Computed values

The reaction MoO2Cl2 → MoOCl2* + O* on (NH2 + H)/Si(100)-(2×1) (1 NH2 and 1 H per dimer, all NH2 on the same side of the row) (A = 1.18 nm², P = 10 Pa) was studied in transition-state theory on HSE06-D3(BJ)//r2SCAN+rVV10 (remark: r2SCAN+rVV10 missed its lab check on sticking probabilities; an approximate top, which may be no true saddle; its electronic state is in doubt; with estimated vibrations), where its log10 of the net turnover frequency in s⁻¹ at 150 °C, neglecting competing reactions equals 4.3, its log10 of the net turnover frequency in s⁻¹ at 250 °C, neglecting competing reactions equals 4.1, its log10 of the net turnover frequency in s⁻¹ at 350 °C, neglecting competing reactions equals 3.6 and its log10 of the net turnover frequency in s⁻¹ at 450 °C, neglecting competing reactions equals 2.9.

The reaction [C8H17S]* + Mo(CO)6 → [C8H17S]Mo(CO)5* + CO at a full inhibitor layer of 1-octanethiol (bound by OctSH → C8H17S* + ½ H2; 6.1 per nm²) on clean W(110) (A = 1.48 nm², P = 10 Pa) was studied in transition-state theory on optB88-vdW//r2SCAN+rVV10 (remark: not checked against measurements; from a constrained structure, not a true saddle; the final products' energy is unknown; with estimated vibrations), where its log10 of the net turnover frequency in s⁻¹ at 150 °C, neglecting competing reactions equals -59.5, its log10 of the net turnover frequency in s⁻¹ at 250 °C, neglecting competing reactions equals -48.7 and its log10 of the net turnover frequency in s⁻¹ at 350 °C, neglecting competing reactions equals -41.2.

Within transition-state theory on optB88-vdW//r2SCAN+rVV10, the reaction Ru(tmm)(CO)3 → Ru(tmm)(CO)3* (between the inhibitors; Ru(tmm)(CO)3 = tricarbonyl(trimethylenemethane)ruthenium) at a full inhibitor layer of (3-aminopropyl)triethoxysilane (bound by APTES → SiC9H22NO3* + ½ H2; 1.3 per nm²) on bare Ru(0001) (1.57 nm² cell, gas at 10 Pa) (remark: not checked against measurements; from a constrained structure, not a true saddle; the top may be a constrained point on the way into the layer; with estimated vibrations) is found to have a log10 of the net turnover frequency in s⁻¹ at 150 °C, neglecting competing reactions of 0.1, a log10 of the net turnover frequency in s⁻¹ at 250 °C, neglecting competing reactions of -0.3 and a log10 of the net turnover frequency in s⁻¹ at 350 °C, neglecting competing reactions of -0.4.

The reaction [C5H4N]* + Mo(CO)6 → [C5H4N]Mo(CO)5* + CO at a full inhibitor layer of pyridine (bound by pyridine → C5H4N* + ½ H2; 4.5 per nm²) on bare TiN(100) (1.78 nm² cell, gas at 10 Pa) was studied in transition-state theory on r2SCAN+rVV10 (remark: not checked against measurements; from a constrained structure, not a true saddle; its electronic state is in doubt; the final products' energy is unknown; with estimated vibrations), where its log10 of the net turnover frequency in s⁻¹ at 150 °C, neglecting competing reactions equals -60.9, its log10 of the net turnover frequency in s⁻¹ at 250 °C, neglecting competing reactions equals -49.6 and its log10 of the net turnover frequency in s⁻¹ at 350 °C, neglecting competing reactions equals -41.9.